{"compound": "MgHfWO6", "space_group": "P42nm", "system": "calculated at 600 K", "method": "DFT-r2SCAN", "cubic forces at classical thermal displacements percent of harmonic": 20, "four phonon percent of heat carrying phonons scattering": 15, "tunnelling percent of conductivity": 23}
{"compound": "TbAsO4", "space_group": "I41/amd", "system": "at 600 K", "method": "DFT-r2SCAN", "cubic forces at classical thermal displacements percent of harmonic": 20, "four phonon percent of heat carrying phonons scattering": 10, "tunnelling percent of conductivity": 8}
{"compound": "SrMg2N2", "space_group": "P-3m1", "system": "at 300 K", "method": "DFT-r2SCAN", "cubic forces at classical thermal displacements percent of harmonic": 15, "four phonon percent of heat carrying phonons scattering": 6, "tunnelling percent of conductivity": 2}
{"compound": "Chevrel-phase Mo3Se4", "system": "calculated at 300 K", "method": "DFT-r2SCAN", "cubic forces at classical thermal displacements percent of harmonic": 19, "four phonon percent of heat carrying phonons scattering": 2, "tunnelling percent of conductivity": 4}
{"compound": "Cs2Zn3S4", "space_group": "Ibam", "system": "at 300 K", "method": "r²SCAN+rVV10", "cubic forces at classical thermal displacements percent of harmonic": 24, "four phonon percent of heat carrying phonons scattering": 9, "tunnelling percent of conductivity": 9}
{"compound": "Ca2La3Sb3O14", "space_group": "R-3m", "system": "at 600 K", "method": "DFT-r2SCAN", "cubic forces at classical thermal displacements percent of harmonic": 21, "four phonon percent of heat carrying phonons scattering": 23, "tunnelling percent of conductivity": 37}
{"compound": "Sm3CuSiS7", "space_group": "P63", "system": "calculated at 600 K", "method": "DFT-r2SCAN", "cubic forces at classical thermal displacements percent of harmonic": 24, "four phonon percent of heat carrying phonons scattering": 9, "tunnelling percent of conductivity": 17}
{"compound": "InSbS4", "space_group": "Imma", "system": "calculated at 300 K", "method": "DFT-r2SCAN", "cubic forces at classical thermal displacements percent of harmonic": 17, "four phonon percent of heat carrying phonons scattering": 4, "tunnelling percent of conductivity": 5}